DFT results

With ωB97X-D3(BJ), we obtain for gaseous AlH2(OH)⁻ (doublet, anion of: dihydrido(hydroxo)aluminium) (remark: the ion is at best metastable) a Hirshfeld charge q(Al) of -0.13 e, a least positive Hirshfeld partial charge on a single terminal hydrogen at the aluminum center of -0.25 e, a highest Hirshfeld (stockholder) charge on a single-atom hydrogen ligand of the aluminum center of -0.24 e, a total Hirshfeld charge on the hydroxido ligand of -0.38 e, a Hirshfeld spin density on Al of 0.83 and a lowest integrated spin density of one terminal H on the central Al (Hirshfeld partitioning) of 0.04.

Calculations on the aqueous half-reaction [Mn(NH3)4(H2O)2]³⁺ + e⁻ ⇌ [Mn(NH3)4(H2O)2]²⁺ with ωB97M-V/SMD//B3LYP-D4 with no outer waters and a literature proton hydration energy (remark: this method missed its lab check; the method's mean absolute error on like measurements is 0.49 V) yield an E° vs SHE of 1.33 V.

With CCSD(T)//ωB97X-D3(BJ), we obtain for the gas-phase dissociative ionization e⁻ + MeOCH2CH2OMe → CH3OCH2CH2OCH2 + H⁺ + 2 e⁻ (parent molecule: 1,2-dimethoxyethane) a thermodynamic threshold (T = 0 K) of 17.70 eV.

With HSE06, we obtain for interstitial copper in GaSb (remark: the guest may have taken a host atom's site) a nearest-neighbour Cu–Ga distance, charge state -1 of 2.43 Å.